First-principles data

In/Ru(0001) (single adatom, B step, triangular microfacet) / r2SCAN+rVV10 (remark: this method missed its lab check on metal adatoms; the slab's magnetism may be an artefact) / adsorption energy at the step's foot, from the free atom (negative if bound) -4.167 eV
TiC(001)/P4mm-PbZr<sub>0.5</sub>Ti<sub>0.5</sub>O<sub>3</sub>(001)/TiC(001) capacitor under short-circuit boundary conditions, 16 cation planes thick, ending in (Zr,Ti)O2 below and PbO above, ordered alloy, rock-salt TiC strained to fit the film, abrupt single-domain model, polarized toward the top interface, at the interface that the polarization points away from / r2SCAN+rVV10 (remark: not checked against measurements; the electrode is strained by up to 7.7%) / areal density of contacts from the film's Ti to the electrode's C 3.1 per nm² / shortest length of contacts from the film's Ti to the electrode's C 2.51 Å / mean length of contacts from the film's Ti to the electrode's C 2.51 Å / areal density of contacts from the film's Ti to the electrode's Ti 12.6 per nm² / shortest length of contacts from the film's Ti to the electrode's Ti 3.08 Å / mean length of contacts from the film's Ti to the electrode's Ti 3.09 Å
α-cristobalite SiO2(101) with 4.9 single silanols per nm², band of the rock of CH3 bonded to Si (the 3rd highest in wavenumber of 3 such; one mode per cell) at the reacting site after the step Hf-O-H* + SiMe3(NMe2) → Hf-O-SiMe3* + HNMe2 (earlier: HfCl4 binds at O-H and loses Cl as HCl, then H2O replaces the grafted group's Cl with OH, releasing HCl (three times)), 1.6 nm² cell / rev-vdW-DF2 (remark: such values missed their lab check in r2SCAN+rVV10; another conformer than in r2SCAN+rVV10; the product may have lower forms) / harmonic wavenumber 658 cm-1
HfB<sub>2</sub> in P6/mmm, no. 191, calcium diffusion via vacancies, substitutional on the Hf site, paired with V_Hf / optB86b-vdW on r2SCAN geometries (remark: the same calculation in r2SCAN missed its lab check; may not be converged with the cell's size) / activation energy of diffusion at a fixed vacancy concentration 6.50 eV
monoclinic HfO2 in P21/c, Ca on Hf's site next to a vacancy of O, charge -2, on the O site with 3 Hf at 2.04 to 2.14 Å, atom: O with 2 Hf at 1.96 to 2.05 Å and 1 Ca at 2.20 Å, 2.2 Å from the defect / HSE06 ΔSCF on r2SCAN geometries (remark: such values missed their lab check) / core-level O 1s binding-energy shift (relative to the same site in the perfect crystal) -1.10 eV / core-level O 1s binding-energy shift (relative to the mean over O's sites in the perfect crystal) -1.36 eV
cleavage of the Se(NiPr<sub>2</sub>)–H bond in gas-phase SeH(NiPr<sub>2</sub>) / ωB97M-V//ωB97X-D3(BJ) (remark: not checked against measurements) / bond dissociation energy at 0 K 2.59 eV
HfN in Fm-3m, no. 225, unsupported Ø 1.02 nm nanowire with [100] axial orientation, made, Hf<sub>16</sub>N<sub>16</sub> per period, 32 atoms in total / RPBE on rescaled r2SCAN geometries (remark: this method missed its lab check on elements' work functions) / work function 2.39 eV
W in Im-3m, no. 229, ordered alloy with rhodium at a site fraction x = 1/16 on the tungsten sublattice, neutral W<sub>15</sub>Rh supercell, space group Pm-3m / PBEsol / mean lattice constant a (of the host's cell) 3.147 Å
second transition state in the aqueous cleavage of the Si-H bond of SiH(NH2)2-H (a cluster model of hydrogen-rich nitride or polysilazane) by OH⁻, 3 further explicit waters, etchant at 1 mol/L, associative path; at this point: Si-H breaks / B3LYP-D4/C-PCM / Si-H distance (bond to the leaving group) 2.396 Å / magnitude of the imaginary frequency 341 cm-1
PbZrO<sub>3</sub> in Pbam, no. 55, point defect Ru<sub>i</sub> / r2SCAN with HSE06 band edges (remark: a lower state may be missing; a further charge may be stable) / highest stable charge 5 e
monoclinic ZrO2 in P21/c, interstitial C, net spin 1 μB at charge +1 and 0 μB at charge 0 / DD-r2SCAN (remark: one charge is never the lowest (negative U); such barriers missed their lab check, and real ones can be far lower) / classical capture barrier from the configuration-coordinate curves (electron capture at charge +1) 0.06 eV / Marcus capture barrier (electron capture at charge +1) 0.05 eV
amorphous CoSi, melt-quenched, begun with parallel moments / PBEsol (remark: a learned potential made the glass) / density 6.40 g/cm³ / volume change from the P213 crystal with as many atoms (uncertain by 0.5 points or more) 7.1 %
Ga at the As site near the cation-terminated In<sub>0.5</sub>Ga<sub>0.5</sub>As(001) interface with Al<sub>2</sub>O<sub>3</sub> on top, 0.7 Å into the In0.5Ga0.5As from interface 2, the lower cation-terminated (001) face of In0.5Ga0.5As against Al2O3, at a site bonded to 2 Ga + 2 In, Fermi level at the VBM of In0.5Ga0.5As, against α-Ga and grey As / r²SCAN (remark: one site in one model; includes a wider rearrangement of the stack; the defect moves or rebonds away from this site; not converged with the cell's size; not checked against measurements) / formation energy (charge +2) 0.75 eV / formation energy (charge +1) 1.11 eV
reaction vtms* → Si(CH3)2(CHCH2)* + CH3* on Al/Cu-terminated θ-CuAl2(101), vtms: vinyltrimethylsilane, SiC5H12 / rev-vdW-DF2 (remark: not checked against measurements) / reaction energy (each species adsorbed separately) 0.20 eV
β-Si<sub>3</sub>N<sub>4</sub>(0001) with NH<sub>2</sub> and NH coverages of 6.0 and 6.0 nm⁻², band of the scissor of NH2 bonded to Si (one mode per cell) at the reacting site after the step N-H* + HfCl4 → N-HfCl3* + HCl, 1.5 nm² per periodic cell / PBEsol (remark: such values missed their lab check in r2SCAN+rVV10; the product may have lower forms) / harmonic wavenumber 1475 cm-1
amorphous In-Ga-Zn oxide (In:Ga:Zn = 10:1:1), In atom (bonded to 4 O at 2.06 to 2.15 Å), defect-free, quenched sample 6 / LAK on r2SCAN geometries (remark: such values missed their lab check, which had only other elements; a learned potential made the glass) / quadrupole coupling C_Q of ¹¹⁵In 305 MHz
gaseous HOCO, name: hydroxyformyl radical / binary-encounter-Bethe (BEB) theory on G0W0 levels//ωB97X-D3(BJ) (remark: not checked against measurements) / total electron-impact ionization cross section at 12 eV 0.0798 Å² / total electron-impact ionization cross section at 15 eV 0.310 Å² / total electron-impact ionization cross section at 20 eV 1.09 Å² / total electron-impact ionization cross section at 30 eV 2.62 Å² / total electron-impact ionization cross section at 50 eV 4.20 Å² / total electron-impact ionization cross section at 70 eV 4.78 Å²
beta-Ga2O3 in C2/m, N on O's site next to a vacancy of Ga, on the Ga site with 4 O neighbours at a mean 1.84 Å and the O site with 3 Ga neighbours at a mean 1.87 Å, net spin 1 μB at charge -1 and 0 μB at charge -2, in a metastable form at charge -1 / HSE06 (remark: one charge is never the lowest (negative U); the host also self-traps holes; such energies were too low in their lab check) / vertical emission energy if radiative (hole capture at charge -2) 0.77 eV / vertical photoionization energy (hole release from charge -1) 4.02 eV
the aqueous oxidation of the Si-Si bond of Si(OH)3-SiH(SiH3)2 (a cluster model of silicon) by H2O2, 3 further explicit waters, etchant at 1 mol/L, multistep oxidation / ωB97M-V/SMD//B3LYP-D4 (remark: this method missed its lab check; the change with temperature is unreliable) / Gibbs energy barrier at 80 °C (largest rise from the reactants or any minimum reached first) 115.0 kJ/mol / log10 of the Eyring rate per bond in s⁻¹ (80 °C, 1 mol/L of etchant) -4.1
O-vacancy–H complex near the interface of SiO<sub>2</sub> on the basal polar faces of 4H-SiC, in a-SiO<sub>2</sub> 3.1 Å from interface 1, the Si-face 4H-SiC(0001)/a-SiO<sub>2</sub> interface / HSE06 (remark: one site in one model; not checked against measurements) / passivation reaction energy (negative if exothermic) exchanging atoms with H2 molecules (Fermi level at mid-gap of 4H-SiC) -0.45 eV
initially bare hexagonal La<sub>2</sub>O<sub>3</sub>(0001) after adsorption of 11.6 HF per nm², removal of one surface atom as H2O(g), 1.20 nm² slab cell / HSE06//r2SCAN+rVV10 (remark: not checked against measurements; a rebuilt layer, which a real surface needn't reach; an upper bound) / removal energy (at the easiest site found, with any ligands taken from the surface) 0.80 eV
Zn ad-cluster of 5 atoms on Mo(110), lowest-energy non-flat-lying structure / r2SCAN+rVV10 / shortest Zn-Zn distance within the cluster 2.46 Å / shortest distance to a surface Mo atom 2.56 Å / net Bader charge on the cluster -0.50 e / net Hirshfeld spin moment on the cluster 0.0 μB / adhesion energy against the free cluster frozen in this shape (positive if bound) 8.61 eV
HfZrO<sub>4</sub> in P-1, no. 2, point defect Rh<sub>Hf</sub>, ordered alloy / r2SCAN with HSE06 band edges (remark: a further charge may be stable) / highest stable charge 2 e / lowest stable charge -5 e
Mg diffusion along the Σ11 (113)[1-10] symmetric tilt grain boundary in fcc Ir / PBEsol (remark: the same calculation in r2SCAN missed its lab check) / segregation energy from its most stable site in bulk Ir (negative if bound) -0.24 eV